We ran HSE06 on r²SCAN+rVV10 geometries on a vacuum-separated HfO2 (001) slab containing 6 cation planes and constructed from the non-centrosymmetric orthorhombic structure (space group Pca2_1) (polar axis ∥ c, 1×2 cell (52 Å²), OH⁻ adsorption on the (+) face and H⁺ adsorption on the (−) face, 1 each per cell) (remark: not checked against measurements; sensitive to the arrangement of H; the k-mesh can miss a band edge) and found that its ionization potential (IP) on the positive-polarization side is 8.80 eV, its IP on the negative side of the polarization is 8.00 eV, its electron affinity of the positive polar surface is 3.39 eV, its EA of the negatively polarized surface is 2.59 eV and its theoretical band gap E_g (counting any surface states) is 5.40 eV.